Calculated properties

CaBiMgTaO₆ in Pc; hybrid DFT (HSE06); volume 12.2 Å³ per atom
La4NiO8 in Cmmm, (021) surface, no spin; r2SCAN+U+rVV10; surface energy 1.06 J/m²
La₂Al₁₇ in R3̄m; DFT (r2SCAN); formation energy -0.18 eV per atom
PrMnSi in P4/nmm; DFT (r2SCAN); density 5.78 g/cm³; energy above competing phases -47 meV/atom; states at Fermi level 0.27 per eV per atom
ScAg₂Ga in Fm3̄m; DFT (r2SCAN); magnetic moment 0.00 μB per atom
Cr₇TcN₁₆ in P6̄m2; DFT (r2SCAN); volume 8.0 Å³ per atom
(100) ThTa₂O₇ surface in Cmcm; DFT (r2SCAN); surface energy 0.69 J/m²
MoB₃ in R3̄m; DFT (PBEsol); shear modulus 232 GPa; Young's modulus 547 GPa